Calculated properties

PET-MAD-S 1.6 (machine-learned potential) predicts that CdAl2O4 in P21/m (-2% biaxial strain in the (001) plane) has a total energy per atom referenced to zero strain of 9.011 meV per atom and an avg. in-plane stress (+ = tension) of -7.457 GPa.